First-principles data

[DD-PBE0] Ba4SbTe2I (space group I4/mmm): theoretical bandgap = 1.32 eV
[LDA] Zr4SnSe10 (space group C2/m): theoretical bandgap = 0.00 eV
[HSE06] Zn3As2 (space group P-3m1): theoretical bandgap = 0.00 eV [observed: Zn3As2 (α): band gap 0.93 eV (298 K)]
[HSE06] HNiSe2 (space group Pmn21, #31), on the lattice of HNiS2: theoretical bandgap = 0.00 eV
[MS0] Sc2InS (space group R-3m), +3% uniaxial strain along [1-100]: theoretical bandgap = 0.00 eV
[LDA] TaMoCo5Ru (space group P4/mmm, #123): theoretical bandgap = 0.00 eV
[LDA] C8H18As2O4 (space group C2/m, #12), at 1 GPa: theoretical bandgap = 3.95 eV
[M06-SX] Ba2Cu4Sn2SeS5Te2 (space group P1, #1): theoretical bandgap = 1.88 eV
[HISS] MnAu2In (space group Pmmm, #47): theoretical bandgap = 0.00 eV
[MS-B86bl] ordered Si2Se2.5S0.5 (space group C2/m, #12): theoretical bandgap = 0.00 eV
[MVS] HfZr3STe7 (space group P3m1, #156), +0.8% biaxial strain in the (0001) plane: theoretical bandgap = 0.00 eV
[r²SCAN] PbMn6Te7 (space group R3m): theoretical bandgap = 0.17 eV